Calculated properties

| crystal | symmetry | theory | result |
|---|---|---|---|
| tetragonal ordered Sn₀.₂Si₀.₈C | #119 | GGA-PBE | me* 0.30 m0 |
| cubic ruthenium tetroxide | - | rev-vdW-DF2 | mean atomic volume 15.3 Å³ per atom |